Compound; Symmetry; Functional; Result
TlLaI; P-3m1, #164; r2SCAN shifted to the HSE06 gap+SOC; "n(0) 3.56; ε_inf 12.6; refractive index at 589 nm 3.57; Δn(λ → ∞) 0.471; Δn at 589 nm 0.328; direct optical absorption onset E_onset at 1 μm⁻¹ 0.96 eV"
Ho2GeI2; R-3m, #166; r2SCAN+rVV10 shifted to the HSE06 gap; "n(0) 3.36; ε_inf 11.3; refractive index at 589 nm 2.86; Δn(λ → ∞) 0.826; Δn at 589 nm 0.467; direct optical absorption onset E_onset at 1 μm⁻¹ 0.95 eV"
Li6CrCl8; I4/mmm, #139; r2SCAN+U shifted to the HSE06 gap; "n(0) 1.70; ε_inf 2.87; refractive index at 589 nm 1.72; Δn(λ → ∞) 0.015; Δn at 589 nm 0.013; V_d 37"
RbPbPS4; P212121, #19; r2SCAN+rVV10 shifted to the HSE06 gap; "n(0) 2.31; ε_inf 5.33; refractive index at 589 nm 2.43; Δn(λ → ∞) 0.089; Δn at 589 nm 0.126; V_d 14"
K2SrCu(NO2)6; Fmmm; r2SCAN shifted to the HSE06 gap; "n(0) 1.69; ε_inf 2.84; refractive index at 589 nm 1.73; Δn(λ → ∞) 0.075; Δn at 589 nm 0.094; V_d 17"
Sr2MgBiSb; Cmc21; r2SCAN+rVV10 shifted to the HSE06 gap; "n(0) 3.09; ε_inf 9.53; refractive index at 589 nm 4.01; Δn(λ → ∞) 0.063; Δn at 589 nm 0.491; direct optical absorption onset E_onset at 1 μm⁻¹ 1.40 eV"
PuSI; Pmmn, #59; r2SCAN+rVV10 shifted to the HSE06 gap; "n(0) 2.25; ε_inf 5.06; refractive index at 589 nm 2.54; Δn(λ → ∞) 0.216; Δn at 589 nm 0.503; direct optical absorption onset E_onset at 1 μm⁻¹ 2.35 eV"
Sn2SeS3; R-3m; r2SCAN+rVV10 shifted to the HSE06 gap; "n(0) 2.67; ε_inf 7.12; refractive index at 589 nm 2.89; Δn(λ → ∞) 0.162; Δn at 589 nm 0.186; direct optical absorption onset E_onset at 1 μm⁻¹ 2.34 eV"
BaFeH2P3O11; P1; r2SCAN+U shifted to the HSE06 gap; "n(0) 1.69; ε_inf 2.85; refractive index at 589 nm 1.72; Δn(λ → ∞) 0.034; Δn at 589 nm 0.036; V_d 35"
Ba5Y8Mn4O21; I4/m, #87; r2SCAN+U shifted to the HSE06 gap; "n(0) 2.00; ε_inf 3.99; refractive index at 589 nm 2.04; Δn(λ → ∞) 0.025; Δn at 589 nm 0.029; V_d 34"
Ba4ZnIr2O10; Cmc21, #36; r2SCAN shifted to the HSE06 gap; "n(0) 2.61; ε_inf 6.81; refractive index at 589 nm 2.12; Δn(λ → ∞) 0.461; Δn at 589 nm 0.303; direct optical absorption onset E_onset at 1 μm⁻¹ 1.29 eV"
CsPaF6; R-3, #148; r2SCAN shifted to the HSE06 gap; "n(0) 1.51; ε_inf 2.27; refractive index at 589 nm 1.52; Δn(λ → ∞) 0.021; Δn at 589 nm 0.022; V_d 73"
C22H28CuN2O10; P-1, #2; r2SCAN+rVV10 shifted to the HSE06 gap; "n(0) 1.65; ε_inf 2.74; refractive index at 589 nm 1.68; Δn(λ → ∞) 0.240; Δn at 589 nm 0.265; V_d 36"
SrPtUO6; P-31c; r2SCAN shifted to the HSE06 gap; "n(0) 2.11; ε_inf 4.46; refractive index at 589 nm 2.18; Δn(λ → ∞) 0.214; Δn at 589 nm 0.247; V_d 21"
Rb2PbCd2Se4; C2/m, #12; r2SCAN+rVV10 shifted to the HSE06 gap; "n(0) 2.46; ε_inf 6.06; refractive index at 589 nm 2.69; Δn(λ → ∞) 0.050; Δn at 589 nm 0.055; direct optical absorption onset E_onset at 1 μm⁻¹ 2.62 eV"
Ba2Si2O5(OH)2·H2O; Fdd2, #43; r2SCAN shifted to the HSE06 gap; "n(0) 1.61; ε_inf 2.59; refractive index at 589 nm 1.62; Δn(λ → ∞) 0.006; Δn at 589 nm 0.006; V_d 68"
Cs2CdSnSe4; I-42m, #121; r2SCAN+rVV10 shifted to the HSE06 gap; "n(0) 2.28; ε_inf 5.21; refractive index at 589 nm 2.44; Δn(λ → ∞) 0.195; Δn at 589 nm 0.222; direct optical absorption onset E_onset at 1 μm⁻¹ 2.71 eV"
Cs2AmBr6; P-3m1, #164; r2SCAN+rVV10 shifted to the HSE06 gap; "n(0) 2.31; ε_inf 5.33; refractive index at 589 nm 1.74; Δn(λ → ∞) 0.475; Δn at 589 nm 0.645; direct optical absorption onset E_onset at 1 μm⁻¹ 0.85 eV"
Al2SnO5; Cmcm; r2SCAN shifted to the HSE06 gap; "n(0) 1.76; ε_inf 3.08; refractive index at 589 nm 1.78; Δn(λ → ∞) 0.068; Δn at 589 nm 0.073; V_d 53"
SrLa2RhO6; P21/c, #14; r2SCAN shifted to the HSE06 gap; "n(0) 2.28; ε_inf 5.20; refractive index at 589 nm 2.37; Δn(λ → ∞) 0.090; Δn at 589 nm 0.554; direct optical absorption onset E_onset at 1 μm⁻¹ 1.89 eV"
FeGeOS; P212121, #19; r2SCAN shifted to the HSE06 gap; "n(0) 2.41; ε_inf 5.79; refractive index at 589 nm 2.64; Δn(λ → ∞) 0.162; Δn at 589 nm 0.220; direct optical absorption onset E_onset at 1 μm⁻¹ 2.37 eV"
Ba2H2BrCl; P4mm, #99; r2SCAN shifted to the HSE06 gap; "n(0) 1.86; ε_inf 3.47; refractive index at 589 nm 1.90; Δn(λ → ∞) 0.007; Δn at 589 nm 0.006; V_d 30"
K3InO3; P-1, #2; r2SCAN shifted to the HSE06 gap; "n(0) 1.70; ε_inf 2.88; refractive index at 589 nm 1.75; Δn(λ → ∞) 0.084; Δn at 589 nm 0.100; V_d 18"
Sr2Pt3O8; R-3m, #166; r2SCAN shifted to the HSE06 gap; "n(0) 2.20; ε_inf 4.84; refractive index at 589 nm 2.28; Δn(λ → ∞) 0.249; Δn at 589 nm 0.286; direct optical absorption onset E_onset at 1 μm⁻¹ 3.13 eV"